| crystal | space group | method | light transmittance τ_v of a 10 nm layer [%] |
|---|---|---|---|
| Ba1 F1 P1 | Cmcm, orthorhombic | r2SCAN | 85 |
| CaCuP2 | Cmcm | r2SCAN | 44 |
| Ag3 Cl2 Po2 | C2/m, monoclinic | r²SCAN+rVV10 | 58 |
| Au1 Rh1 Zn4 | Immm, orthorhombic | r2SCAN | 31 |
| H3 Pd1 Rb1 | P6_3/mmc, hexagonal | r2SCAN | 81 |
| As3 Sb1 | Pmmn, orthorhombic | r2SCAN | 14 |
| Fr1 In1 Tl2 | P2_1/m, monoclinic | r2SCAN | 27 |
| C2 Rh1 Y1 | Amm2, orthorhombic | r2SCAN | 40 |